With r²SCAN + SOC, we obtain for p-type carriers in magnesium molybdenum sulfide (MgMo3S4) [P-1] (remark: The undoped crystal's own electrons and holes change the coefficient by 10 μV/K or more up to 10¹⁸ per cm³ at 900 K, and the second set's often at heavier doping and lower temperature too. Those values hang on the gap, and on giving electrons and holes the same relaxation time. r2SCAN usually makes a gap too narrow. HSE06 gives these bands a gap of 1.89 eV) a thermopower S with 1e+18 carriers/cm³ at 900 K of 680 μV K⁻¹, a thermopower S with 1e+19 carriers/cm³ at 900 K of 577 μV K⁻¹, a thermopower S with 1e+20 carriers/cm³ at 900 K of 380 μV K⁻¹ and a thermopower S with 1e+21 carriers/cm³ at 900 K of 184 μV K⁻¹.
Calculations on free carriers (electrons) in CaB2C2 [I4/mcm] with HSE06 + SOC yield a thermopower S with 1e+18 carriers/cm³ at 900 K of -491 μV K⁻¹, a thermopower S with 1e+19 carriers/cm³ at 900 K of -448 μV K⁻¹, a thermopower S with 1e+20 carriers/cm³ at 900 K of -258 μV K⁻¹ and a thermopower S with 1e+21 carriers/cm³ at 900 K of -108 μV K⁻¹.
With r²SCAN + SOC, we obtain for p-type carriers in thallium lead zirconium selenide (Tl2PbZrSe4) [C2/c] (remark: The undoped crystal's own electrons and holes change the coefficient by 10 μV/K or more up to 10¹⁸ per cm³ at 900 K, and the second set's often at heavier doping and lower temperature too. Those values hang on the gap, and on giving electrons and holes the same relaxation time. r2SCAN usually makes a gap too narrow. HSE06 gives these bands a gap of 0.82 eV) a thermopower S with 1e+18 carriers/cm³ at 900 K of 343 μV K⁻¹, a thermopower S with 1e+19 carriers/cm³ at 900 K of 305 μV K⁻¹ and a thermopower S with 1e+20 carriers/cm³ at 900 K of 143 μV K⁻¹.
Calculations on holes in SrZnTeO5 [C2/c] with HSE06 + SOC yield a thermopower S with 1e+18 carriers/cm³ at 900 K of 842 μV K⁻¹, a thermopower S with 1e+19 carriers/cm³ at 900 K of 643 μV K⁻¹, a thermopower S with 1e+20 carriers/cm³ at 900 K of 445 μV K⁻¹ and a thermopower S with 1e+21 carriers/cm³ at 900 K of 247 μV K⁻¹.
Calculations on p-type carriers in antimony selenide iodide (SbSeI) [Pnma] with r²SCAN + SOC (remark: The undoped crystal's own electrons and holes change the coefficient by 10 μV/K or more up to 10¹⁸ per cm³ at 900 K, and the second set's often at heavier doping and lower temperature too. Those values hang on the gap, and on giving electrons and holes the same relaxation time. r2SCAN usually makes a gap too narrow. HSE06 gives these bands a gap of 1.81 eV) yield a thermopower S with 1e+18 carriers/cm³ at 900 K of 779 μV K⁻¹, a thermopower S with 1e+19 carriers/cm³ at 900 K of 590 μV K⁻¹, a thermopower S with 1e+20 carriers/cm³ at 900 K of 392 μV K⁻¹ and a thermopower S with 1e+21 carriers/cm³ at 900 K of 196 μV K⁻¹.
Calculations on free carriers (electrons) in BiN2F3 [P21/m] with HSE06 + SOC yield a thermopower S with 1e+18 carriers/cm³ at 900 K of -773 μV K⁻¹, a thermopower S with 1e+19 carriers/cm³ at 900 K of -575 μV K⁻¹, a thermopower S with 1e+20 carriers/cm³ at 900 K of -376 μV K⁻¹ and a thermopower S with 1e+21 carriers/cm³ at 900 K of -175 μV K⁻¹.
With r²SCAN + SOC, we obtain for holes in NdZnPO [R-3m] a thermopower S with 1e+18 carriers/cm³ at 900 K of 639 μV K⁻¹, a thermopower S with 1e+19 carriers/cm³ at 900 K of 442 μV K⁻¹, a thermopower S with 1e+20 carriers/cm³ at 900 K of 246 μV K⁻¹ and a thermopower S with 1e+21 carriers/cm³ at 900 K of 65 μV K⁻¹.
Calculations on free carriers (electrons) in Ga2Al2As2O9 [Pbam] with HSE06 + SOC yield a thermopower S with 1e+18 carriers/cm³ at 900 K of -612 μV K⁻¹, a thermopower S with 1e+19 carriers/cm³ at 900 K of -414 μV K⁻¹, a thermopower S with 1e+20 carriers/cm³ at 900 K of -223 μV K⁻¹ and a thermopower S with 1e+21 carriers/cm³ at 900 K of -75 μV K⁻¹.
With HSE06 + SOC, we obtain for free carriers (electrons) in epsilon-bismuth sesquioxide [Pccn] a thermopower S with 1e+18 carriers/cm³ at 900 K of -609 μV K⁻¹, a thermopower S with 1e+19 carriers/cm³ at 900 K of -412 μV K⁻¹, a thermopower S with 1e+20 carriers/cm³ at 900 K of -226 μV K⁻¹ and a thermopower S with 1e+21 carriers/cm³ at 900 K of -90 μV K⁻¹.
With r²SCAN + SOC, we obtain for holes in La2O2(O2) [C2/m] a thermopower S with 1e+18 carriers/cm³ at 900 K of 848 μV K⁻¹, a thermopower S with 1e+19 carriers/cm³ at 900 K of 650 μV K⁻¹, a thermopower S with 1e+20 carriers/cm³ at 900 K of 452 μV K⁻¹ and a thermopower S with 1e+21 carriers/cm³ at 900 K of 257 μV K⁻¹.
With HSE06 + SOC, we obtain for electrons in BaMg2Hf2O7 [I4/mmm] a thermopower S with 1e+18 carriers/cm³ at 900 K of -667 μV K⁻¹, a thermopower S with 1e+19 carriers/cm³ at 900 K of -469 μV K⁻¹, a thermopower S with 1e+20 carriers/cm³ at 900 K of -276 μV K⁻¹ and a thermopower S with 1e+21 carriers/cm³ at 900 K of -122 μV K⁻¹.
With r²SCAN + SOC, we obtain for p-type carriers in yttrium scandium oxide (YSc3O6) [P21/m] a thermopower S with 1e+18 carriers/cm³ at 900 K of 690 μV K⁻¹, a thermopower S with 1e+19 carriers/cm³ at 900 K of 492 μV K⁻¹, a thermopower S with 1e+20 carriers/cm³ at 900 K of 295 μV K⁻¹ and a thermopower S with 1e+21 carriers/cm³ at 900 K of 109 μV K⁻¹.
Calculations on electrons in BeSnSb2 [I-42d] with HSE06 + SOC yield a thermopower S with 1e+18 carriers/cm³ at 900 K of -36 μV K⁻¹, a thermopower S with 1e+19 carriers/cm³ at 900 K of -268 μV K⁻¹, a thermopower S with 1e+20 carriers/cm³ at 900 K of -197 μV K⁻¹ and a thermopower S with 1e+21 carriers/cm³ at 900 K of -97 μV K⁻¹.
Calculations on free carriers (electrons) in lanthanum molybdenum nitride (La3MoN5) [I4/mcm] with r²SCAN + SOC (remark: The undoped crystal's own electrons and holes change the coefficient by 10 μV/K or more up to 10¹⁹ per cm³ at 900 K, and the second set's often at heavier doping and lower temperature too. Those values hang on the gap, and on giving electrons and holes the same relaxation time. r2SCAN usually makes a gap too narrow. HSE06 gives these bands a gap of 1.48 eV) yield a thermopower S with 1e+18 carriers/cm³ at 900 K of -92 μV K⁻¹, a thermopower S with 1e+19 carriers/cm³ at 900 K of -518 μV K⁻¹, a thermopower S with 1e+20 carriers/cm³ at 900 K of -355 μV K⁻¹ and a thermopower S with 1e+21 carriers/cm³ at 900 K of -163 μV K⁻¹.
With HSE06 + SOC, we obtain for free carriers (electrons) in rock-salt silver monobromide a thermopower S with 1e+18 carriers/cm³ at 900 K of -440 μV K⁻¹, a thermopower S with 1e+19 carriers/cm³ at 900 K of -248 μV K⁻¹ and a thermopower S with 1e+20 carriers/cm³ at 900 K of -90 μV K⁻¹.
With r²SCAN + SOC, we obtain for free carriers (electrons) in mercurous tellurite (Hg2TeO3) [Pma2] a thermopower S with 1e+18 carriers/cm³ at 900 K of -645 μV K⁻¹, a thermopower S with 1e+19 carriers/cm³ at 900 K of -449 μV K⁻¹, a thermopower S with 1e+20 carriers/cm³ at 900 K of -267 μV K⁻¹ and a thermopower S with 1e+21 carriers/cm³ at 900 K of -137 μV K⁻¹.